First-principles data

aqueous [MoO2(C7H4O3)(OH)(H2O)]⁻, distorted octahedral, singlet, ligand bound by 1 carboxyl O and 1 phenolic O; ligand, in any protonation state: salicylate
functional: ωB97M-V/SMD//B3LYP-D4 with no outer waters
WBI(Mo–O), ligand phenolic group: 0.47
Mo–O(carboxyl) Wiberg bond index: 0.48
lowest Mo–oxo Wiberg bond index: 1.67
maximum Mo–O(oxo) Wiberg bond index (WBI): 1.70
Wiberg bond order of the Mo–hydroxide bond: 0.74
WBI for the Mo–O_water bond: 0.12